DFT results

Within r2SCAN, Nd2Mo4O15 (P-1) is found to have an effective mass of electrons at an angle of 4° to the crystallographic a axis of 21 m_0.
Within r2SCAN, Y3MnPt12 (P4/mmm) is found to have a mean Bader atomic volume of yttrium of 12.1 Å³, a mean Bader atomic volume of manganese of 9.8 Å³ and a mean Bader atomic volume of platinum of 18.4 Å³.